DFT results

| Compound | Case | Theory | Remark | ¹⁷O NMR quadrupolar coupling parameter C_Q [MHz] |
|---|---|---|---|---|
| amorphous mixed oxide of indium, gallium and zinc in the atomic proportions 5:1:6 | O atom (bonded to 4 In at 2.06 to 2.29 Å), non-defective cell, melt-quench realization 1 | HSE06 on r²SCAN geometries | such values missed their lab check; a learned potential made the glass | 2.91 |